Computed values

compound, system, functional, remark, result
bare rutile-phase TiO2 (110) substrate, "surface Ti atom (bonded to 5 O, and to Cl of the adsorbate; 1.4 Å below the adsorbate-free surface's top heavy atom; one of 2 alike) beside the adsorbed product of the step MoO2Cl2 → MoO2Cl* + Cl*, coverage 0.87 per nm²", r2SCAN+rVV10, the product may have lower forms, smallest bonded Ti–O distance 1.84 Å; longest Ti–O bond length 1.96 Å; Ti–Cl bond length to the adsorbate 2.60 Å
"TiN(111), with a full layer of O in the places of the next N, and H on one O in three", "surface Ti atom (bonded to 3 O, and to N of the adsorbate; 0.6 Å above the adsorbate-free surface's top heavy atom) beside intact adsorbed NH2, coverage 1.08 per nm²", r2SCAN+rVV10, "an idealized termination; at best metastable, as a reacted form is lower; a bond of the surface opens", smallest bonded Ti–O distance 1.80 Å; longest Ti–O bond length 1.98 Å; Ti–N bond length to the adsorbate 1.89 Å
α-cristobalite SiO2(101) with 4.9 single silanols per nm², "Ti atom (bonded to 4 O, and to O of the surface) of intact adsorbed Ti(OEt)4, coverage 0.61 per nm²", r2SCAN+rVV10, -, smallest bonded Ti–O distance 1.79 Å; longest Ti–O bond length 1.89 Å; titanium–oxygen bond distance to the surface 2.43 Å; perpendicular height above the outermost heavy atom of the adsorbate-free substrate 2.1 Å